Simulation summary

We ran LAK on r2SCAN geometries on a Ga atom (neighbours O at 1.84, 1.92, 1.95, 2.02 and 2.17 Å; nearest metal Zn at 3.08 Å; 2.49 Å from the defect) at interstitial H (charge +1; as a hydroxyl; nearest metals Ga at 2.5 Å, Zn at 2.6 Å, In at 2.8 Å, In at 2.8 Å and In at 3.0 Å) in a-InGaZnO (In:Ga:Zn = 2:2:1) (remark: such values missed their lab check; a learned potential made the glass; the sign means little, as η is near 1) and found that its nuclear quadrupole coupling constant C_Q of ⁷¹Ga is -16.5 MHz and its quadrupolar asymmetry parameter ηQ is 0.98.
We ran r2SCAN on a Ga atom (bonded to 4 O; to 5 O without the defect; 2.14 Å from the defect) at an O vacancy (charge +2; the missing O was bonded to 4 Ga; nearest metals Ga at 1.9 Å, Ga at 2.1 Å, Ga at 2.2 Å, Ga at 2.4 Å and Ga at 3.6 Å) in amorphous Ga-Zn mixed oxide with a molar Ga-to-Zn ratio of 5:1 (remark: such values missed their lab check; a learned potential made the glass) and found that its nuclear quadrupole coupling constant C_Q of ⁷¹Ga is 14.3 MHz and its quadrupolar asymmetry parameter ηQ is 0.64.
We ran r2SCAN on a Ga atom (bonded to 5 O; 3.92 Å from the defect) at an O vacancy holding one H (charge +1; as H on metal; the missing O was bonded to 3 Ga; nearest metals Ga at 1.9 Å, Ga at 2.2 Å, Ga at 2.3 Å, Ga at 3.3 Å and Ga at 3.7 Å) in Ga2O3 in the amorphous state (remark: such values missed their lab check; a learned potential made the glass) and found that its nuclear quadrupole coupling constant C_Q of ⁷¹Ga is -27.8 MHz and its quadrupolar asymmetry parameter ηQ is 0.60.
When a Ga atom (bonded to 4 O; 3.33 Å from the defect) at an O vacancy holding one H (charge +1; as H on metal; the missing O was bonded to 2 In and 1 Ga; nearest metals Ga at 1.9 Å, In at 2.0 Å, In at 2.4 Å, Ga at 3.3 Å and Zn at 3.4 Å) in non-crystalline InGaZnO4 formed by cooling at 3 kelvin per picosecond is calculated with r2SCAN (remark: such values missed their lab check; a learned potential made the glass), the nuclear quadrupole coupling constant C_Q of ⁷¹Ga is -15.5 MHz and the quadrupolar asymmetry parameter ηQ is 0.62.
When a Ga atom (bonded to 4 O; 3.02 Å from the defect) at interstitial H (charge +1; as a hydroxyl; nearest metals Zn at 2.6 Å, In at 2.6 Å, In at 2.6 Å, Zn at 3.0 Å and Ga at 3.0 Å) in a-InGaZnO (In:Ga:Zn = 2:1:1) is calculated with HSE06 on r2SCAN geometries (remark: such values missed their lab check; a learned potential made the glass), the nuclear quadrupole coupling constant C_Q of ⁷¹Ga is -20.4 MHz.
We ran r2SCAN on a Ga atom (bonded to 4 O at 1.81 to 1.89 Å) (the lower in coupling of 2 such) in a-InGaZnO (In:Ga:Zn = 1:3:2) (undefected host, quenched structure no. 4) (remark: such values missed their lab check; a learned potential made the glass; the sign means little, as η is near 1) and found that its nuclear quadrupole coupling constant C_Q of ⁷¹Ga is 13.8 MHz and its quadrupolar asymmetry parameter ηQ is 0.97.
We ran r2SCAN on a Ga atom (with a share of the trapped electrons; neighbours O at 1.86, 1.87 and 1.91 Å; nearest metal Zn at 2.70 Å; 1.61 Å from the defect) at an O vacancy (charge 0; the missing O was bonded to 2 Ga and 1 Zn; nearest metals Zn at 1.6 Å, Ga at 1.6 Å, Ga at 1.6 Å, Ga at 3.1 Å and Ga at 3.3 Å) in amorphous In-Ga-Zn oxide (In:Ga:Zn = 1:2:1) (remark: such values missed their lab check; a learned potential made the glass) and found that its nuclear quadrupole coupling constant C_Q of ⁷¹Ga is 8.8 MHz and its quadrupolar asymmetry parameter ηQ is 0.55.
We ran r2SCAN on a Ga atom (bonded to 4 O at 1.83 to 1.87 Å) in amorphous In-Ga oxide (In:Ga = 1:2) (defect-free, quenched sample 2) (remark: such values missed their lab check; a learned potential made the glass) and found that its nuclear quadrupole coupling constant C_Q of ⁷¹Ga is 8.3 MHz and its quadrupolar asymmetry parameter ηQ is 0.72.
We ran HSE06 on r2SCAN geometries on a Ga atom (bonded to 4 O; 3.09 Å from the defect) at an O vacancy (charge 0; the missing O was bonded to 2 Ga and 1 Zn; nearest metals Ga at 1.3 Å, Ga at 1.7 Å, Zn at 2.3 Å, Ga at 3.1 Å and Zn at 3.1 Å) in a-InGaZnO (In:Ga:Zn = 1:3:6) (remark: such values missed their lab check; a learned potential made the glass) and found that its nuclear quadrupole coupling constant C_Q of ⁷¹Ga is -15.4 MHz.
We ran r2SCAN on a Ga atom (bonded to 4 O; 3.09 Å from the defect) at an O vacancy (charge 0; the missing O was bonded to 2 In and 2 Ga; nearest metals In at 2.0 Å, In at 2.0 Å, Ga at 2.1 Å, Ga at 2.5 Å and Ga at 3.1 Å) in amorphous In-Ga mixed oxide with a molar In-to-Ga ratio of 1:5 (remark: such values missed their lab check; a learned potential made the glass) and found that its nuclear quadrupole coupling constant C_Q of ⁷¹Ga is -4.7 MHz and its quadrupolar asymmetry parameter ηQ is 0.30.
We ran HSE06 on r2SCAN geometries on a Ga atom (bonded to 5 O; to 4 O without the defect; 2.45 Å from the defect) at an O vacancy holding two H (charge +2; as one H on metal and a hydroxyl; the missing O was bonded to 2 In and 1 Ga; nearest metals In at 2.1 Å, In at 2.4 Å, Ga at 2.4 Å, Ga at 3.2 Å and Zn at 3.5 Å) in amorphous In-Ga-Zn oxide (In:Ga:Zn = 3:1:2) (remark: such values missed their lab check; a learned potential made the glass) and found that its nuclear quadrupole coupling constant C_Q of ⁷¹Ga is -18.9 MHz.
We ran LAK on r2SCAN geometries on a Ga atom (with a share of the trapped electrons; neighbours O at 1.89, 1.90 and 1.96 Å; nearest metal Zn at 2.52 Å; 1.57 Å from the defect) at an O vacancy (charge 0; the missing O was bonded to 1 Ga and 2 Zn; nearest metals Ga at 1.6 Å, Zn at 1.7 Å, Zn at 2.4 Å, Zn at 2.8 Å and Zn at 2.8 Å) in amorphous Ga-Zn mixed oxide with a molar Ga-to-Zn ratio of 1:5 (remark: such values missed their lab check; a learned potential made the glass) and found that its nuclear quadrupole coupling constant C_Q of ⁷¹Ga is -18.7 MHz and its quadrupolar asymmetry parameter ηQ is 0.38.